Ti5Mn3 (P4/mmm) by PBEsol → density of electronic states g(E) within roughly 0.2 eV on either side of the Fermi level 1.325 states/eV per atom
Ti3Sn (No. 221), +3.38% shear strain between [110] and [001] by OFR2 → density of electronic states g(E) within roughly 0.2 eV on either side of the Fermi level 1.335 states/eV per atom, energy difference ΔE with respect to the unstrained lattice 6.101 meV/atom, shearing stress 3.253 GPa
Ba2NiAg3Si2 (No. 156), at 2 GPa by PBEsol → density of electronic states g(E) within roughly 0.2 eV on either side of the Fermi level 0.437 states/eV per atom
Pt2Se3 (R-3m) by LDA → density of electronic states g(E) within roughly 0.2 eV on either side of the Fermi level 0.268 states/eV per atom
SrCu2GeSb2 (No. 164), -1% biaxial strain in the (0001) plane by r2SCAN+SOC → density of electronic states g(E) within roughly 0.2 eV on either side of the Fermi level 0.098 states/eV per atom, energy difference ΔE with respect to the unstrained lattice 1.407 meV/atom, average in-plane stress (σ_xx + σ_yy)/2 (tensile > 0) -1.015 GPa
C15 ZrCo2 (No. 227), +1.5% biaxial strain in the (001) plane, other dimensions held by PBEsol → density of electronic states g(E) within roughly 0.2 eV on either side of the Fermi level 1.294 states/eV per atom, energy difference ΔE with respect to the unstrained lattice 8.481 meV/atom, average in-plane stress (σ_xx + σ_yy)/2 (tensile > 0) 6.526 GPa
Sc4Ag2HgAl (No. 166), on the lattice of Sc4Ag2ZnAl by PBEsol → density of electronic states g(E) within roughly 0.2 eV on either side of the Fermi level 0.901 states/eV per atom, G_VRH 34.28 GPa, Young's modulus E in the Hill approximation 92.59 GPa, C11 171.0 GPa, C12 76.43 GPa, C13 60.86 GPa
UPdSb (No. 194) by r²SCAN (remark: doubtful: this method may have relaxed the cell to another structure than the given one) → density of electronic states g(E) within roughly 0.2 eV on either side of the Fermi level 0.898 states/eV per atom